{"compound": "Mo₂CoIr₂Si₄", "space_group": "Imm2, #44", "method": "BEEF-vdW", "remark": "doubtful: it includes the strain energy of another functional's geometry", "energy of mixing from Mo2Co3Si4 and Mo2Ir3Si4 in the Imm2 structure [meV/atom]": 21.66}